Calculated properties

Mo3 Nb5 (Pmm2, orthorhombic) by HSE06 => electronic DOS in a window of about ±0.2 eV centered on the Fermi energy 0.665 states/eV per atom
full-Heusler MnRh2Sb (Fm-3m) by PBEsol => total magnetic moment per atom 1.18 μB per atom
Ga1 Na1 Sn1 (P6₃/mmc, hexagonal) by MS2 => theoretical energy band gap 0.00 eV
Al1 Ga2 N2 P1 (P3m1, trigonal) by PET-OMat-S (machine-learned potential) => mean atomic volume 14.3 Å^3/atom